Computed values

| formula | symmetry | functional | remark | lowest q = 0 optical phonon frequency ν_opt (minus sign if imaginary) [1/cm] |
|---|---|---|---|---|
| AgCuSb | P4/nmm | vdW-DF3-opt2 | - | 49.37 |
| zinc silicate (Zn2SiO4) | I-42m | BEEF-vdW | - | 139.9 |
| Y2HfRh2 | P4/mbm | PBEsol | - | 54.11 |
| Ba2PtPdGa6 | R-3m | PBEsol | - | 29.67 |
| Hf5Zn3 | P4/mmm | MACE-MPA-0 (machine-learned potential) | - | 52.89 |
| VAl5 | P6322 | PBEsol | - | 148.3 |
| ZrPbO4 | I41/a | MACE-MPA-0 (machine-learned potential) | - | 54.87 |
| CaCuPtGe2 | I-4m2 | PET-OMAD-S (machine-learned potential) | - | 39.94 |
| AgInSn | P2/m | PBEsol | - | 34.33 |
| Ti5RhPd4 | P4/mmm | PBEsol | - | 51.85 |
| VNbCSn | P-6m2 | PBEsol | - | 75.99 |
| MgMnAu2 | Fm-3m | PET-OMat-S (machine-learned potential) | - | 67.91 |
| Hf2CrB6 | P6/mmm | PBEsol | - | 191.8 |
| VFe2Pt2 | C2/m | SevenNet-l3i5 (machine-learned potential) | doubtful: it relaxed to a cell whose proportions differ from the given one's by over 8% | 116.9 |
| CaLaPd4Ga2 | P-6m2 | PBEsol | - | 52.57 |
| Ti3Nb3GeSi2 | P-62m | MACE-MPA-0 (machine-learned potential) | - | 138.6 |